Within DFT-r2SCAN, Hf2TiPt4Sb4 [I-42m] is found to have an incompressibility of 129 GPa.
LaPdZn2Si [Imm2] was studied in DFT-r2SCAN, where its unscreened Drude ħω_p equals 4.78 eV, its lowest bare plasma energy over all polarisations equals 4.42 eV, its lowest plasmon excitation energy equals 13.58 eV, its localised surface plasmon Q factor (−ε_1/ε_2) for 633 nm light equals 0.31, its solar-weighted absorptance of an optically thick sample equals 42 % and its T_lum (film thickness 10 nm) equals 32 %.
Within r²SCAN+rVV10, Fr2PuI6 [Fm-3m] is found to have a distance between the nearest plutonium and iodine atoms of 2.99 Å and a distance between the nearest francium and iodine atoms of 4.18 Å.
Within DFT-r2SCAN, Zr4Ru3Ir [Pmmm] is found to have a formation enthalpy of -0.76 eV atom⁻¹.
Y6RuCl10 [P-1] was studied in r²SCAN+rVV10, where its mean net atomic charge of Y from Bader analysis equals 1.82 e, its mean net atomic charge of Ru from Bader analysis equals -2.87 e and its mean net atomic charge of Cl from Bader analysis equals -0.80 e.
Sc3Ni2Al7 [R-3m] was studied in DFT-r2SCAN, where its 3d orbital population per Sc atom (occupied states) equals 1.8, its occupied Sc 3d band center relative to the Fermi level equals -1.53 eV, its 3d orbital population per Ni atom (occupied states) equals 9.0, its occupied Ni 3d band center relative to the Fermi level equals -2.14 eV, its 3p orbital population per Al atom (occupied states) equals 2.5 and its occupied Al 3p band center relative to the Fermi level equals -3.49 eV.
CsRb2CrF6 [P-1] was studied in r²SCAN+U, where its 2p orbital population per F atom (occupied states) equals 5.7 and its centroid of the occupied F 2p PDOS (E_VBM = 0) equals -3.30 eV.
Mg5Ni6Ge [Immm] was studied in DFT-r2SCAN, where its volume-specific absorption cross-section σ_abs/V of a small sphere in H₂O (400–700 nm) equals 22 μm²/μm³ and its volume-specific absorption cross-section σ_abs/V of a small sphere in H₂O (700–1350 nm) equals 6.6 μm²/μm³.